Formula & Symmetry & Functional & Magnetic moment per atom [Bohr magnetons per atom] \\
\hline
MgSb2I2 & R3m, rhombohedral & HSE06+D3 & 0.00 \\
ZnSi2CN2 & I-4m2, tetragonal & DFT-r2SCAN & 0.00 \\
LiGa4As3Te2 & I-4m2, tetragonal & r2SCAN+rVV10 & 0.00 \\
Ga2SnSe3 & P3m1, trigonal & r2SCAN+rVV10 & 0.00 \\
Ba3Zn2Ga4 & Cmmm, orthorhombic & DFT-r2SCAN & 0.00 \\
Y3CuO6 & P-1, triclinic & r2SCAN+U & 0.00 \\
BiPo2Te3 & Cmcm, orthorhombic & r2SCAN+rVV10 & 0.00 \\
Hf3TiNi2 & Fd-3m & DFT-r2SCAN & 0.00 \\
NaPd3Ge2 & P6/mmm, hexagonal & DFT-r2SCAN & 0.00 \\
Zr6RuSi2 & P-62m, hexagonal & DFT-r2SCAN & 0.00 \\
CsNi2Te2 & I4/mmm, tetragonal & DFT-r2SCAN & 0.00 \\
RuSiSe & P2_1/c, monoclinic & r2SCAN+rVV10 & 0.00 \\
Ga3B17N18 & Amm2, orthorhombic & DFT-HSE06 & 0.00 \\
GeSiB2As4O13 & P2_1, monoclinic & DFT-HSE06 & 0.00 \\
A15 tantalum & - & DFT-r2SCAN & 0.00 \\
Bi4PtTe3 & R3m, rhombohedral & r2SCAN+rVV10 & 0.00 \\